Simulation summary

According to PBEsol, MgZnS2 (space group Cm) (+2.4% biaxial strain in the (001) plane) has a calculated energy band gap of 2.45 eV.

At the PBE level, GeBi2STe3 (space group Imm2) shows a calculated energy band gap of 0.00 eV.

According to PBE, Sc5AlN6 (space group C2/m) (-0.8% biaxial strain in the (001) plane) has a calculated energy band gap of 0.20 eV.

According to HSE06@PBE, WO3 (space group P4/nmm) (+1.5% biaxial strain in the (001) plane, other dimensions held) has a calculated energy band gap of 2.15 eV. In experiments on unstrained WO3 (P21/c), the band gap is 2.7 eV.

According to r²SCAN, ScAl3N4 (space group P-43m) (on the lattice of GaAl3N4) has a calculated energy band gap of 3.77 eV.

According to HSE06@PBE, a sheet of MoW3S2Se6 (+1% biaxial strain in its plane) has a calculated energy band gap of 2.02 eV.

At the optB88-vdW level, Cs2YAgCl6 (space group P4/mmm) (P4/mmm order with 67% unlike pairs) shows a calculated energy band gap of 2.44 eV.

At the rev-vdW-DF2 level, BiNbTe4 (space group P-6m2) shows a calculated energy band gap of 0.00 eV.